We ran GGA-PBEsol on a sheet of PtSe4Sn (biaxial strain ε∥ = -2%) and found that its E_vac − E_VBM is 5.28 eV.